DFT results

## ZnSe (space group Fm3̄m)
r2SCAN+D3(BJ) results
electronic DOS in a window of about ±0.4 eV centered on the Fermi energy: 0.286 states/eV per atom